{"formula": "Si-rich a-SiN:H with 13 at.% H (Si52N56H16 model)", "case": "reaction Si-Si + H2 → Si-H + H-Si of one molecule with one Si-Si bond, low-product site with a 2.37 Å Si–Si bond, target Si bound to 3 N and 1 Si, leaving Si bound to 3 N and 1 Si inclined at 98°, 98° and 117° to the bond", "xc": "r2SCAN+rVV10", "remark": "the glass is a bond-switching model", "zero-point energy correction to the pre-reaction complex energy (relative to the free gas and the empty glass) [eV]": 0.07, "change in zero-point energy on reaction (from the free molecule and the empty glass) [eV]": 0.22}
{"formula": "GeSe with an amorphous structure", "case": "reaction Ge-Se + HF → Ge-F + H-Se of one molecule with one Ge-Se bond, one typical 2.4 Å bond, attacked Ge coordination: 2 Se + 2 Ge, leaving Se coordination: 2 Ge, angle at leaving Se: 96°", "xc": "r2SCAN+rVV10", "remark": "a learned potential made the glass", "zero-point energy correction to the pre-reaction complex energy (relative to the free gas and the empty glass) [eV]": 0.05}
{"formula": "amorphous As2Se3", "case": "reaction As-As + HCl → As-Cl + H-As of one molecule with one As-As bond, at one 2.52 Å bond picked as typical, with the attacked As bonded to 2 Se and 1 As, and the leaving As to 2 Se and 1 As at angles of 93° and 106° to the bond", "xc": "r2SCAN+rVV10", "remark": "a learned potential made the glass", "zero-point energy correction to the pre-reaction complex energy (relative to the free gas and the empty glass) [eV]": 0.03, "change in zero-point energy on reaction (from the free molecule and the empty glass) [eV]": 0.06}
{"formula": "amorphous H12Si108 (a-Si:H, 10 at.% H)", "case": "reaction Si-Si + H2S → Si-SH + H-Si of one molecule with one Si-Si bond, single bond picked as typical, 2.29 Å, attacked Si with 1 H and 3 Si, leaving Si with 4 Si, bond angles to it 103°, 113° and 123°", "xc": "r2SCAN+rVV10", "remark": "a learned potential made the glass; some cells of the glass have a lower form", "zero-point energy correction to the pre-reaction complex energy (relative to the free gas and the empty glass) [eV]": 0.07}
{"formula": "HfO2 with an amorphous structure", "case": "reaction Hf-O + H2S → Hf-SH + H-O of one molecule with one Hf-O bond, single reaction site chosen for low ETS and low E_product, 2.08 Å bond, first shell of attacked Hf: 6 O, of leaving O: 3 Hf, θ at O = 106° and 147° relative to the bond", "xc": "r2SCAN+rVV10", "remark": "a learned potential made the glass; other bonds change too", "zero-point energy correction to the pre-reaction complex energy (relative to the free gas and the empty glass) [eV]": 0.10}
{"formula": "phosphosilicate glass with one P to eight Si (modelled as Si32P4O74)", "case": "reaction P-O + H2S → P-SH + H-O of one molecule with one P-O bond, at one 1.55 Å bond picked as typical, with the attacked P bonded to 4 O, and the leaving O to 1 P and 1 Si at an angle of 152° to the bond", "xc": "r2SCAN+rVV10", "remark": "the glass is a bond-switching model", "zero-point energy correction to the pre-reaction complex energy (relative to the free gas and the empty glass) [eV]": 0.09, "change in zero-point energy on reaction (from the free molecule and the empty glass) [eV]": 0.12}
{"formula": "amorphous SiO2 with one OH group to six Si (modelled as Si36O75H6)", "case": "reaction Si-OH + HBr → Si-Br + H2O of one molecule with one Si-OH bond, at one 1.62 Å bond picked for a low transition state, with the attacked Si bonded to 4 O, and the leaving O to 1 H and 1 Si at an angle of 124° to the bond", "xc": "r2SCAN+rVV10", "remark": "the glass is a bond-switching model", "zero-point energy correction to the pre-reaction complex energy (relative to the free gas and the empty glass) [eV]": 0.05, "ZPE correction to the TS energy (relative to the gas-phase molecule and the empty glass) [eV]": 0.14, "ZPE correction to the reaction energy (relative to the free gas and the empty glass, by-product removed to the gas phase) [eV]": 0.05}
{"formula": "normal-density amorphous SiO2 generated by bond switching", "case": "reaction Si-O + HBr → Si-Br + H-O of one molecule with one Si-O bond, for one representative 1.61 Å Si–O bond, attacked Si coordinated by 4 O, leaving O by 2 Si, Si–O–Si angle 146°", "xc": "r2SCAN+rVV10", "remark": "the glass is a bond-switching model", "zero-point energy correction to the pre-reaction complex energy (relative to the free gas and the empty glass) [eV]": 0.08}
{"formula": "InGaZnO4 with an amorphous structure", "case": "reaction Ga-O + NH3 → Ga-NH2 + H-O of one molecule with one Ga-O bond, one typical bond, r(Ga–O) = 1.84 Å, CN(attacked Ga) = 4 O, CN(leaving O) = 2 Ga + 1 Zn, θ at O = 111°, 113° relative to the bond", "xc": "r2SCAN+rVV10", "remark": "a learned potential made the glass; other bonds change too", "zero-point energy correction to the pre-reaction complex energy (relative to the free gas and the empty glass) [eV]": 0.16}
{"formula": "Si2N2O with an amorphous structure", "case": "reaction Si-N + CH3OH → Si-OCH3 + H-N of one molecule with one Si-N bond, for one 1.74 Å bond chosen to give a low-energy product, with 1 O plus 3 N around the Si under attack and 3 Si around the leaving N, at 115° and 121° to the bond", "xc": "r2SCAN+rVV10", "remark": "a learned potential made the glass; other bonds change too", "zero-point energy correction to the pre-reaction complex energy (relative to the free gas and the empty glass) [eV]": 0.14}
{"formula": "Nb2O5 with an amorphous structure", "case": "reaction Nb-O + H2S → Nb-SH + H-O of one molecule with one Nb-O bond, single 2.01 Å bond picked for low TS energy, attacked Nb 5-fold coordinated by O, leaving O 2-fold coordinated by Nb, bond angle at that O 151°", "xc": "r2SCAN+rVV10", "remark": "a learned potential made the glass; other bonds change too", "zero-point energy correction to the pre-reaction complex energy (relative to the free gas and the empty glass) [eV]": 0.12}
{"formula": "organosilicate glass (SiCOH) with CH2 as a quarter of its bridges (modelled as Si32C16O48H32)", "case": "reaction Si-O + CH3OH → Si-OCH3 + H-O of one molecule with one Si-O bond, at one 1.62 Å bond picked as typical, with the attacked Si bonded to 4 O, and the leaving O to 2 Si at an angle of 128° to the bond", "xc": "r2SCAN+rVV10", "remark": "the glass is a bond-switching model", "zero-point energy correction to the pre-reaction complex energy (relative to the free gas and the empty glass) [eV]": 0.05, "change in zero-point energy on reaction (from the free molecule and the empty glass) [eV]": 0.08}
{"formula": "amorphous SiOC (9 at.% C, no H, modeled as Si42C10O64)", "case": "reaction Si-O + CH3OH → Si-OCH3 + H-O of one molecule with one Si-O bond, single 1.67 Å bond picked for low TS energy, attacked Si 4-fold coordinated by O, leaving O 2-fold coordinated by Si, bond angle at that O 158°", "xc": "r2SCAN+rVV10", "remark": "the glass is a bond-switching model; other bonds change too", "zero-point energy correction to the pre-reaction complex energy (relative to the free gas and the empty glass) [eV]": 0.08}
{"formula": "BSG oxide with a 4:15 B-to-Si atomic ratio (simulation cell Si30B8O72)", "case": "reaction Si-O + H2 → Si-H + H-O of one molecule with one Si-O bond, for one representative 1.63 Å Si–O bond, attacked Si coordinated by 4 O, leaving O by 2 Si, Si–O–Si angle 126°", "xc": "r2SCAN+rVV10", "remark": "the glass is a bond-switching model", "zero-point energy correction to the pre-reaction complex energy (relative to the free gas and the empty glass) [eV]": 0.07, "ZPE correction to the TS energy (relative to the gas-phase molecule and the empty glass) [eV]": 0.13, "change in zero-point energy on reaction (from the free molecule and the empty glass) [eV]": 0.26}
{"formula": "Y2Si2O7 with an amorphous structure", "case": "reaction Y-O + NH3 → Y-NH2 + H-O of one molecule with one Y-O bond, one site picked for a low TS, d(Y–O) = 2.39 Å, CN(attacked Y) = 8 O, CN(leaving O) = 1 Si + 2 Y, angles to the bond at O = 92°, 112°", "xc": "r2SCAN+rVV10", "remark": "a learned potential made the glass; other bonds change too", "zero-point energy correction to the pre-reaction complex energy (relative to the free gas and the empty glass) [eV]": 0.15, "ZPE correction to the TS energy (relative to the gas-phase molecule and the empty glass) [eV]": 0.00, "change in zero-point energy on reaction (from the free molecule and the empty glass) [eV]": 0.12}
{"formula": "Hf2Si2O5N2 with an amorphous structure", "case": "reaction Hf-O + H2 → Hf-H + H-O of one molecule with one Hf-O bond, at one representative 2.17 Å Hf–O bond, attacked Hf coordinated by 6 O and 1 N, leaving O by 1 Si and 2 Hf at 98° and 121° to that bond", "xc": "r2SCAN+rVV10", "remark": "a learned potential made the glass", "zero-point energy correction to the pre-reaction complex energy (relative to the free gas and the empty glass) [eV]": 0.19}
{"formula": "a-SiOₓ (x = 1.5, Si44O66 model)", "case": "reaction Si-O + NH3 → Si-NH2 + H-O of one molecule with one Si-O bond, for one representative 1.61 Å Si–O bond, attacked Si coordinated by 4 O, leaving O by 2 Si, Si–O–Si angle 165°", "xc": "r2SCAN+rVV10", "remark": "the glass is a bond-switching model; other bonds change too", "zero-point energy correction to the pre-reaction complex energy (relative to the free gas and the empty glass) [eV]": 0.14, "change in zero-point energy on reaction (from the free molecule and the empty glass) [eV]": 0.14}